HSE06 ΔSCF predicts that a Si atom (bonded to 4 O at 1.59 to 1.81 Å; 3.1 Å from the defect's centre; 5.0 Å into the amorphous SiO2 from the interface) at a Si dangling bond (backed by three O) (charge +1; 4.0 Å into the amorphous SiO2 from the interface) in a stack of SiO$_{2}$/Si(110) (remark: atoms' shifts narrowly missed their lab check; one small model of the interface; atoms move off their sites; the frozen core made Si's shifts 12% too large in test molecules) has a core-level Si 2p binding-energy shift (relative to the same atom without the defect) of 1.48 eV.
HSE06 ΔSCF on r²SCAN geometries gives nitrogen in an interstitial position (N$_\text{i}$) in low quartz (SiO$_{2}$) (charge -1, atom: Si with 3 O at 1.62 to 1.63 Å and 1 N at 1.70 Å, 1.7 Å from the defect) (remark: such values missed their lab check; the frozen core may make Si's shifts 10 to 20% too large) a core-level Si 2p binding-energy shift (relative to the perfect crystal) of -1.33 eV.
HSE06 ΔSCF on r²SCAN geometries predicts that the germanium-silicon pair (GeAl–SiAl) in alpha-Al$_{2}$O$_{3}$ (R$\bar{3}$c) (charge -2, atom: Si with 3 O at 1.63 Å and 1 Ge at 2.21 Å, part of the defect) (remark: such values missed their lab check; the frozen core may make Si's shifts 10 to 20% too large) has a core-level Si 2p binding-energy shift (relative to Si on Al's site at charge +1) of -3.37 eV.
HSE06 ΔSCF predicts that a Si atom (bonded to 3 O at 1.65 to 1.74 Å and 1 Ti at 2.61 Å; bonded to the added Ti; 1.3 Å into the amorphous SiO2 from the interface) at Ti on Hf's site (charge -4; spin moment 2 μB; at the interface) in a stack of amorphous HfO2 on amorphous SiO2 (remark: atoms' shifts narrowly missed their lab check; one small model of the interface; the mean of any spin-split line; includes a wider rearrangement of the stack; atoms move off their sites; the frozen core made Si's shifts 12% too large in test molecules) has a core-level Si 2p binding-energy shift (relative to the mean line inside the amorphous SiO2 without the defect) of -2.72 eV.
HSE06 ΔSCF on r²SCAN geometries predicts that hydrogen in an interstitial position (H$_\text{i}$) in 4H-SiC (4H polytype, charge +1, atom: Si with 4 C at 1.86 to 1.96 Å, 3.0 Å from the defect) (remark: such values missed their lab check; the frozen core may make Si's shifts 10 to 20% too large) has a core-level Si 2p binding-energy shift (relative to the same site in the perfect crystal) of 1.04 eV and a core-level Si 2p binding-energy shift (relative to the mean over Si's sites in the perfect crystal) of 1.02 eV.
PBEsol ΔSCF on HSE06 geometries gives a Si atom (bonded to 1 O at 1.74 Å, 1 Si at 2.33 Å and 1 Ge at 2.44 Å; 3.1 Å from the defect's centre; 0.8 Å into the amorphous SiO2 from the interface) at an O vacancy with added F (charge -1; 3.8 Å into the amorphous SiO2 from the interface) in a stack of SiO$_{2}$/Si$_{0.75}$Ge$_{0.25}$(001) stack with the Si$_{0.75}$Ge$_{0.25}$ coherently strained to silicon (remark: atoms' shifts narrowly missed their lab check; one small model of the interface; the alloy is an ordered stand-in; the frozen core made Si's shifts 12% too large in test molecules; includes this model's interface dipole) a core-level Si 2p binding-energy shift (relative to the mean line inside the Si0.75Ge0.25 without the defect) of -0.51 eV, an initial-state part of the Si 2p shift (relative to the mean line inside the Si0.75Ge0.25 without the defect) of -0.79 eV and a final-state (screening) part of the Si 2p shift (relative to the mean line inside the Si0.75Ge0.25 without the defect) of 0.28 eV.
r²SCAN ΔSCF predicts that nitrogen at a substitutional site (NSi) in c-Si (charge -1, atom: Si with 1 N at 1.83 Å and 3 Si at 2.35 to 2.43 Å, 1.8 Å from the defect) (remark: such values missed their lab check; one k-point can split like atoms by about 0.3 eV; the frozen core may make Si's shifts 10 to 20% too large) has a core-level Si 2p binding-energy shift (relative to the perfect crystal) of 0.64 eV, an initial-state part of the Si 2p shift (relative to the perfect crystal) of 0.58 eV and a final-state (screening) part of the Si 2p shift (relative to the perfect crystal) of 0.06 eV.
PBEsol ΔSCF on HSE06 geometries predicts that a Si atom (bonded to 3 Si at 2.35 to 2.40 Å; 0.0 Å from the defect's centre; 0.4 Å into the Si from the Si/SiO2 interface at the channel's upper face) at a Si dangling bond (backed by three Si) (charge -1; 0.4 Å into the Si from the Si/SiO2 interface at the channel's upper face) in a stack of La-doped HfO$_{2}$/SiO$_{2}$/Si(001) (remark: atoms' shifts narrowly missed their lab check; one small model of the interface; the frozen core made Si's shifts 12% too large in test molecules) has a core-level Si 2p binding-energy shift (relative to the same atom without the defect) of -1.14 eV, an initial-state part of the Si 2p shift (relative to the same atom without the defect) of -0.85 eV and a final-state (screening) part of the Si 2p shift (relative to the same atom without the defect) of -0.29 eV.